First-principles data

With HSE, we obtain for V_O + N near the interface of a-HfO2 on a-In3GaZn2O8 (2.9 Å deep in a-In3GaZn2O8, measured from interface 1) (remark: one site in one model; the passivant doesn't stay bonded at the defect; its depth differs with its charge) a net spin polarization N↑ − N↓ in charge state +5 of 0.00 μB, a shortest bond length of the N atom, to O, charge state +5 of 1.212 angstrom and an IAO partial charge on N (charge state +5) of 0.34 e.